Formula, Symmetry, expt., Functional, Remark, Formation energy from the elements [eV/atom]
Sn3GeSSe7, "Cm, #8", -, DFT (r2SCAN), doubtful: it includes the strain energy of another functional's geometry, -0.4
Ti-Cu-Al compound Ti4CuAl3, "R3m, #160", -, optB88-vdW, doubtful: it includes the strain energy of another functional's geometry, -0.1
CdNa2STe, "P3m1, #156", -, DFT (LDA), doubtful: it includes the strain energy of another functional's geometry, -0.9
Cd2Mg6KRbP6, "Fmm2, #42", -, DFT (r2SCAN), -, -0.7
B3 lithium chloride, -, "LiCl (cubic, Fm-3m): formation enthalpy -408.8 kJ/mol (298 K)", DFT (LDA), -, -2.0
chalcopyrite lithium aluminum telluride, -, -, DFT-PBEsol, -, -0.7
OsAlO4 (osmium aluminum oxide), "P21/c, #14", -, DFT-PBEsol, doubtful, -1.9
SrGe2As2, "R-3m, #166", -, rev-vdW-DF2, -, -0.4
Lu2SiO5, P21/c, -, hybrid DFT (HSE06), -, -3.5
Ni-Au-Cu-Sn compound Ni3Au2CuSn6, "P-31m, #162", -, r2SCAN+rVV10, -, -0.2
Ag-Cu-Au compound Ag7CuAu, "Cm, #8", -, DFT-PBEsol, -, 0.0
Ti2Ge (titanium germanide), "P4/nmm, #129", -, DFT-PBEsol, -, -0.7
Ti-Ta-Ni compound Ti2TaNi, "P4/mmm, #123", -, DFT (r2SCAN), -, -0.2
TiZrLaBaN5, "I4/mmm, #139", -, PET-MAD-S 1.6 (machine-learned potential), -, -1.4
HfSn3Te4 (hafnium tin telluride), "I4mm, #107", -, r2SCAN+rVV10, -, -0.2
MgCd3Te4 (magnesium cadmium telluride), "P-43m, #215", -, hybrid DFT (HSE06), -, -0.7